Computed values

The (20-21) surface plane of Mg16 S3 Se13 in P6<sub>3</sub>/mmc was studied in r2SCAN meta-GGA, where its surface energy γ equals 0.7 J/m². The (010) surface plane of Ca1 Li4 N6 Si2 Sr2 in Cm was studied in r2SCAN meta-GGA, where its surface energy γ equals 0.9 J/m². The (01-18) surface plane of C3 Hf2 N1 Nb1 Sc1 in R3m was studied in r2SCAN meta-GGA, where its surface energy γ equals 1.6 J/m². The (112) surface plane of As2 Ni1 Rh1 Tb1 in P4/nmm (spin polarisation off) was studied in r2SCAN meta-GGA, where its surface energy γ equals 1.0 J/m². Within r2SCAN meta-GGA, the (10-12) surface plane of Al6 Co1 Ga2 in P-62m (spin polarisation off) is found to have a surface energy γ of 1.0 J/m². Within r2SCAN meta-GGA, the (100) surface plane of Cs11 Ge16 K1 Mg2 in P2<sub>1</sub> is found to have a surface energy γ of 0.2 J/m². The (012) surface of Y2Pd in Pnma was studied in DFT (PBEsol), where its surface energy γ equals 1.2 J/m². Within r2SCAN+rVV10, the (210) surface of KTl5In6Se12 in P4/nbm is found to have a surface energy γ of 0.4 J/m². Within r2SCAN meta-GGA, the (111) surface plane of Ba1 Mg1 Mo1 O6 Sr1 in F-43m is found to have a surface energy γ of 1.3 J/m². Within r2SCAN meta-GGA, the (101) surface plane of La2 O9 W2 in P2<sub>1</sub>/c (remark: perhaps lowered by a distortion) is found to have a surface energy γ of 0.9 J/m². The (011) surface plane of In1 O2 Rb1 in Pbca was studied in r2SCAN meta-GGA, where its surface energy γ equals 0.8 J/m². The (010) surface plane of Cs1 F12 H12 N3 Sn4 in P1 was studied in r2SCAN meta-GGA, where its surface energy γ equals 0.1 J/m². Within r2SCAN+rVV10, the (112) surface plane of F24 P8 Pt1 Ru1 in C2 (remark: perhaps lowered by a distortion) is found to have a surface energy γ of 0.1 J/m². The (10-11) surface plane of Ge31 Se24 Tc1 Te8 in R3m was studied in r2SCAN+rVV10, where its surface energy γ equals 0.3 J/m². Within r2SCAN meta-GGA, the (210) surface of W3Ni2N in P4132 (no spin) is found to have a surface energy γ of 3.0 J/m². Within r2SCAN meta-GGA, the (110) surface plane of Ba3 O12 Sc2 Te2 in P-4m2 (remark: may be polar) is found to have a surface energy γ of 1.2 J/m².